rhombohedral Sc4Co2Au in R-3m, #166, (0001) facet, 14.2 Å film by r2SCAN -> surface energy 1.3 J/m2
Pt4CuSn in C2/m, (100) surface, 8.8 Å film by r2SCAN -> density of states within about 0.2 eV of the Fermi level 0.647 states/eV per atom
SiGe in P-4m2, neutral Ge vacancy (next to 2 Ge and 2 Si), 64-atom cell by LDA -> largest spin moment on one atom 0.000 μB
Magnéli phase Ti6O11 by PBEsol -> density of states within about 0.4 eV of the Fermi level 0.520 states/eV per atom, spin polarisation near the Fermi level 14.56 %, largest spin moment on one atom 0.252 μB
In2GaSe3 in C2/m, neutral Ga vacancy, 36-atom cell by r²SCAN+D3(BJ) -> calculated widest gap near the Fermi level 0.734 eV, calculated gap between filled and empty levels 0.365 eV
rhombohedral Zr3NbC2N2 in R-3m, #166 by MACE-MPA-0 (machine-learned potential) -> lowest optical phonon at the zone centre (negative if imaginary) 110.7 cm⁻¹
3R-CuAlO2, (11-20) facet, 8.5 Å film by HSE06 -> electron affinity 2.3 eV
orthorhombic CdHg2S3 in Imm2, #44, (0 1 0) facet, 12.4 Å film by Stillinger-Weber (force field) -> surface energy 0.7 J/m2
trigonal CoAg3Cu2 in P3m1, #156, (11-20) facet, 6.8 Å film by HSE06 (remark: doubtful: it includes the strain energy of another functional's geometry) -> surface energy 1.0 J/m2
La4Ti3O12 in R-3, K substituting for La (6-fold site), 1 in 8 by r²SCAN+D3(BJ) -> net spin moment of the cell 2 μB, largest spin moment on one atom 0.200 μB
Ta2Co in I4/mcm, Si substituting for Co, 1 in 8 by PBEsol -> density of states within about 0.4 eV of the Fermi level 0.928 states/eV per atom
trigonal MoSTe in P3m1, #156, Se_S defect (site 1 of 3), 1 in 12 by r²SCAN+D3(BJ) -> substitution energy 0.3 eV
ε-InSe in P-6m2, Au substituting for In (site 2 of 2), 1 in 16 by rVV10 (remark: doubtful) -> substitution energy 1.6 eV
tetragonal W8Mo in I4/mmm, #139, neutral Mo_W defect (next to 2 Mo and 6 W), 27-atom cell by r2SCAN -> mean outward shift of the defect site's first shell of neighbours -0.001 Å, largest shift of a host atom 0.001 Å
orthorhombic B2NP in Pmc21, #26, (1 1 0) facet, 10.0 Å film by WC (remark: doubtful: it includes the strain energy of another functional's geometry) -> surface energy 0.7 J/m2
orthorhombic Cu4ZnAl3 in Pmma, #51 by PBEsol -> density of states within about 0.4 eV of the Fermi level 0.209 states/eV per atom
monoclinic Bi3AsS3 in P21/m, #11, (0 1 0) facet, 4.1 Å film by r2SCAN -> electron affinity 4.2 eV
monoclinic AuAgS4 in P2/c, #13 by PET-OMat-S (machine-learned potential) -> formation energy 0.0 eV/atom
Rb4AuBr3 in Cmmm, neutral Br vacancy (site 1 of 2), 32-atom cell, from the pure elements by HSE06 -> formation energy 4.2 eV
orthorhombic Sc4C2SSe in Amm2, #38 by BEEF-vdW -> density of states within about 0.4 eV of the Fermi level 0.101 states/eV per atom
orthorhombic TaNbN2 in Imm2, #44, (1 0 0) facet, 8.7 Å film by HSE06 -> calculated band gap 0.0 eV
trigonal HgGeSe in P3m1, #156 by MS0 (remark: doubtful: it includes the strain energy of another functional's geometry) -> formation energy -0.1 eV/atom
monoclinic Ba4AgGe in C2/c, #15, (0 0 1) facet, 12.3 Å film by PBEsol -> density of states within about 0.2 eV of the Fermi level 1.058 states/eV per atom
rhombohedral Nb2Mn3Pt in R-3m, #166, neutral Pt_Nb defect, 24-atom cell, from the pure elements by PET-OMat-S (machine-learned potential) -> formation energy 0.0 eV